formula & space group & theory & migration barrier for Cl by vacancies along the easiest path [eV] \\
\hline
NdAgCl$_{4}$ & P$\bar{1}$ & r2SCAN+rVV10 (on a learned potential's structures, which DFT didn't relax again where its forces were small, with any size correction from that potential's own relaxations) & 0.37 \\